First-principles data

FePS₄ (C2/m); r²SCAN+rVV10; density 2.89 g/cm³; energy above competing phases 43 meV/atom; cohesive energy 3.81 eV/atom